Simulation summary

Q: What does DFT (r2SCAN) give for aluminum-site rhenium (Re(Al)) in Al8SbAs7 (F-43m) (ordered-alloy host, Wyckoff position 16e, coordinated by 3 As and 1 Sb (mean bond length 2.49 Å)) (remark: this charge state isn't settled)?
A: The closest rhenium–arsenic distance, charge state +1 is 2.43 Å and the rhenium displacement from the lattice site in the +1 charge state is 0.04 Å.

Task: estimate the DD-RSH-CAM result for aluminum-site rhenium (Re(Al)) in Al4Sb3As (P-43m) (chemically ordered alloy).
Answer: closest rhenium–arsenic distance, charge state +1 2.48 Å, rhenium displacement from the lattice site in the +1 charge state 0.22 Å, closest rhenium–arsenic distance, charge state 0 2.43 Å, rhenium displacement from the lattice site in the 0 charge state 0.05 Å, closest rhenium–arsenic distance, charge state -1 2.54 Å and rhenium displacement from the lattice site in the -1 charge state 0.16 Å